Computed values

formula & space group & case & theory & remark & result & measured \\
\hline
hexagonal gadolinium sesquioxide & - & Sr$_{Gd}$ center, 1/12 substitution & r²SCAN & - & total magnetic moment per cell 76 Bohr magnetons; largest local magnetic moment (spin contribution) 6.744 Bohr magnetons & - \\
baddeleyite-type titanium(IV) oxide(010) surface & P2$_{1}$/c & 9.7 Å thick & HSE06 & - & theoretical band gap 3.21 eV & bulk TiO2 (phase not stated): band gap 3.0 eV (bulk) \\
WPtAu & P4/nmm & (100) surface, 6.9 Å film & HSE06 & - & theoretical band gap 0.00 eV & - \\
Sr$_{2}$IrIn$_{2}$ & C2/m & - & MACE-MPA-0 (machine-learned potential) & - & θ$_{D}$^el 161.9 K & - \\
TiTaCo4Pt2 & Pmm2 & neutral Co vacancy (site 3 of 4), 32-atom cell, from the pure elements & PBEsol & - & defect formation enthalpy ΔH$_{f}$ 2.38 eV & - \\
RuSn$_{2}$ & I4/mcm & Fe$_{Ru}$ center, x_Fe = 12.5% & PBEsol & - & N(E) within ~0.4 eV of E$_{F}$ 0.654 states/eV per atom; spin polarization around the Fermi energy -10.82 %; total magnetic moment per cell 2.469 Bohr magnetons; largest local magnetic moment (spin contribution) 2.268 Bohr magnetons & - \\
ordered Ga$_{0.625}$Al$_{0.375}$Te$_{0.125}$Se$_{0.875}$ & P3m1 & - & HSE06+D3(BJ) & - & E$_{f}$ -0.66 eV per atom & - \\
Sc$_{2}$AgGa & Fm$\bar{3}$m & Pt$_{Ga}$ center, 1/8 substitution & rMS-RPBEl & doubtful: it includes the strain energy of another functional's geometry & ΔE$_{sub}$ -1.28 eV & - \\